Computed values

According to r²SCAN, MgCdZn2O4 (magnesium cadmium zinc oxide) [Pmn2_1] has a rigidity modulus of 36 GPa and a Young's modulus E of 98 GPa.
According to r2SCAN+U, CuHgMn2O6 (copper mercury manganese oxide) [C2/m] (remark: without LO-TO splitting) has a highest Γ-point phonon frequency of 693 cm⁻¹.
At the r²SCAN level, ZrPdSb (zirconium palladium antimonide) [Pnma] shows a rigidity modulus of 35 GPa and a Young's modulus E of 97 GPa.
According to HSE, spinel MgRh2O4 [Fd-3m] has a calculated minimum direct band gap of 3.10 eV.
According to r²SCAN, zeta-phase Ta4C3 has an average volume per atom of 12.3 Å3/atom.
At the r²SCAN level, Ho2C2Te [C2/m] (temperature: 300, grain: 20) (remark: without scattering by electrons; metallic, and in good metals electrons carry most of the heat; the lattice part leaves out scattering by electrons, so may be too high) shows a largest principal value of the r2SCAN BTE lattice thermal conductivity tensor at 300 K of 7.54 W/mK, a lattice contribution to the thermal conductivity at 300 K (directional average, single isotope per element, r2SCAN + BTE) of 6.85 W/mK, a lattice thermal conductivity along the a axis at 300 K from the Boltzmann transport equation with r2SCAN of 6.00 W/mK, a κph(300 K) parallel to b from the Peierls–Boltzmann equation at the r²SCAN level of 7.54 W/mK and a κL,c(300 K) from DFT (r2SCAN) + phonon BTE of 6.50 W/mK.
At the r2SCAN+rVV10 level, La3BiTe2 (lanthanum bismuth telluride) [Cmmm] shows a ρ of 7.05 g cm⁻³, a signed distance to the hull of all other phases (positive above) of 0 meV/atom, an E_coh of 5.05 eV atom⁻¹ and a DOS at EF of 0.52 per eV per atom.
According to r²SCAN, the (010) surface plane of HfTi3O8 (hafnium titanium oxide) [P-1] has an ionisation energy of 7.76 eV.
At the r²SCAN level, In2C3N6 [R-3c] shows a ρ of 3.75 g cm⁻³, a signed distance to the hull of all other phases (positive above) of -2 meV/atom and an E_coh of 5.17 eV atom⁻¹.
At the HSE level, ZnSrOSe [P6_3mc] shows a calculated minimum direct band gap of 3.19 eV.
According to r2SCAN+rVV10, LiRhAl3 intermetallic [Cmcm] has a bulk modulus B of 125 GPa.
At the r2SCAN+rVV10 level, corundum-type Ta2Mg4O9 shows a bulk modulus B of 167 GPa.